glassy La2O3-HfO2 (molar ratio 42.9:57.1) | r2SCAN+rVV10 (remark: a learned potential made the glass) | average Born effective charge of Hf: 4.74 e | average Born effective charge of La: 4.14 e | average Born effective charge of O: -2.58 e
amorphous Si77Ti23 oxide | r2SCAN+rVV10 (remark: a learned potential made the glass) | average Born effective charge of O: -1.76 e | average Born effective charge of Si: 3.44 e | average Born effective charge of Ti: 3.77 e
glassy Al2O3-SrO-HfO2 (molar ratio 29:42.6:28.4) | r2SCAN+rVV10 (remark: a learned potential made the glass) | average Born effective charge of Al: 2.63 e | average Born effective charge of Hf: 4.28 e | average Born effective charge of O: -2.03 e | average Born effective charge of Sr: 2.47 e
glassy TiO2-Ta2O5-TeO2 (molar ratio 58:13.6:28.4) | r2SCAN+rVV10 (remark: a learned potential made the glass) | average Born effective charge of O: -2.55 e | average Born effective charge of Ta: 6.56 e | average Born effective charge of Te: 4.69 e | average Born effective charge of Ti: 5.29 e
amorphous Sn66Hf18In16 oxide | r2SCAN+rVV10 (remark: a learned potential made the glass) | average Born effective charge of Hf: 4.85 e | average Born effective charge of In: 3.38 e | average Born effective charge of O: -2.17 e | average Born effective charge of Sn: 4.16 e
glassy In2O3-SiO2-WO3 (molar ratio 35.1:37.8:27) | r2SCAN+rVV10 (remark: a learned potential made the glass) | average Born effective charge of In: 3.39 e | average Born effective charge of O: -1.89 e | average Born effective charge of Si: 3.36 e | average Born effective charge of W: 4.94 e
amorphous Al48Hf33Ti19 oxide | r2SCAN+rVV10 (remark: a learned potential made the glass) | average Born effective charge of Al: 3.03 e | average Born effective charge of Hf: 4.85 e | average Born effective charge of O: -2.22 e | average Born effective charge of Ti: 4.48 e
glassy Si20.6Al18.3O45.8N15.3 | r2SCAN+rVV10 (remark: a learned potential made the glass) | average Born effective charge of Al: 2.71 e | average Born effective charge of N: -2.14 e | average Born effective charge of O: -1.81 e | average Born effective charge of Si: 3.20 e
amorphous Ba40Al35Hf25 oxide | r2SCAN+rVV10 (remark: a learned potential made the glass) | average Born effective charge of Al: 2.57 e | average Born effective charge of Ba: 2.67 e | average Born effective charge of Hf: 4.24 e | average Born effective charge of O: -2.12 e
glassy Al2O3-B2O3-Li2O-SiO2 (molar ratio 74.3:9.5:6.7:9.5) | r2SCAN+rVV10 (remark: a learned potential made the glass) | average Born effective charge of Al: 2.73 e | average Born effective charge of B: 2.16 e | average Born effective charge of Li: 1.07 e | average Born effective charge of O: -1.77 e | average Born effective charge of Si: 3.16 e
glassy Si0.59Mg0.28Zr0.08Y0.05O1.34N0.24 | r2SCAN+rVV10 (remark: a learned potential made the glass) | average Born effective charge of Mg: 2.10 e | average Born effective charge of N: -2.21 e | average Born effective charge of O: -1.86 e | average Born effective charge of Si: 3.16 e | average Born effective charge of Y: 3.62 e | average Born effective charge of Zr: 4.42 e
glassy HfO2-Al2O3-Ta2O5 (molar ratio 74.2:15.1:10.7) | r2SCAN+rVV10 (remark: a learned potential made the glass) | average Born effective charge of Al: 3.06 e | average Born effective charge of Hf: 4.96 e | average Born effective charge of O: -2.37 e | average Born effective charge of Ta: 5.79 e
glassy Te62Ge23In15 | r2SCAN+rVV10 (remark: a learned potential made the glass) | average Born effective charge of Ge: 2.16 e | average Born effective charge of In: 2.96 e | average Born effective charge of Te: -1.51 e
glassy SiO2-B2O3-P2O5 (molar ratio 66.7:26.7:6.7) | r2SCAN+rVV10 (remark: a learned potential made the glass) | average Born effective charge of B: 2.23 e | average Born effective charge of O: -1.55 e | average Born effective charge of P: 3.44 e | average Born effective charge of Si: 3.28 e
glassy N55Si45 (density 2.805 g/cm³) | r2SCAN+rVV10 (remark: a learned potential made the glass) | average Born effective charge of N: -2.55 e | average Born effective charge of Si: 3.12 e
glassy Al0.5Y0.5O0.93N0.38 | r2SCAN+rVV10 (remark: a learned potential made the glass) | average Born effective charge of Al: 2.53 e | average Born effective charge of N: -2.58 e | average Born effective charge of O: -2.25 e | average Born effective charge of Y: 3.61 e
glassy In2O3-SiO2-ZnO (molar ratio 78.6:10.7:10.7) | r2SCAN+rVV10 (remark: a learned potential made the glass) | average Born effective charge of In: 3.25 e | average Born effective charge of O: -2.11 e | average Born effective charge of Si: 3.25 e | average Born effective charge of Zn: 2.15 e
amorphous Hf95Al5 oxide | r2SCAN+rVV10 (remark: a learned potential made the glass) | average Born effective charge of Al: 3.18 e | average Born effective charge of Hf: 4.96 e | average Born effective charge of O: -2.47 e
glassy La2O3-Ta2O5-ZrO2-TeO2 (molar ratio 53.6:28.2:9.1:9.1) | r2SCAN+rVV10 (remark: a learned potential made the glass) | average Born effective charge of La: 4.23 e | average Born effective charge of O: -2.50 e | average Born effective charge of Ta: 5.54 e | average Born effective charge of Te: 3.88 e | average Born effective charge of Zr: 4.98 e
amorphous As7S69Se24 | r2SCAN+rVV10 (remark: a learned potential made the glass) | average Born effective charge of As: 1.51 e | average Born effective charge of S: -0.18 e | average Born effective charge of Se: 0.07 e
glassy Hf21.5Si13.3Al4.3O30.4N30.4 | r2SCAN+rVV10 (remark: a learned potential made the glass) | average Born effective charge of Al: 3.00 e | average Born effective charge of Hf: 4.66 e | average Born effective charge of N: -2.81 e | average Born effective charge of O: -2.38 e | average Born effective charge of Si: 3.35 e
glassy HfO2-SiO2-La2O3 (molar ratio 49.7:42.2:8.1) | r2SCAN+rVV10 (remark: a learned potential made the glass) | average Born effective charge of Hf: 4.69 e | average Born effective charge of La: 4.15 e | average Born effective charge of O: -2.12 e | average Born effective charge of Si: 3.38 e
amorphous Ge19Te43S38 | r2SCAN+rVV10 (remark: a learned potential made the glass; the alloy has partly unmixed) | average Born effective charge of Ge: 2.74 e | average Born effective charge of S: -1.61 e | average Born effective charge of Te: 0.21 e
glassy SiO2-B2O3-ZnO (molar ratio 70.8:12.4:16.9) | r2SCAN+rVV10 (remark: a learned potential made the glass) | average Born effective charge of B: 2.22 e | average Born effective charge of O: -1.62 e | average Born effective charge of Si: 3.23 e | average Born effective charge of Zn: 1.95 e